Calculated properties

harmonic transition-state theory on RPBE//rev-vdW-DF2 gives BHF$_{2}$* dissociation to BF$_{2}$* + H* at the (111) surface of rhodium (remark: no saddle, as the path falls straight to the products; a reactant or product has no intact minimum) a log10 of the backward rate constant in s⁻¹ (300 °C, per site at unit coverages) of 8.2.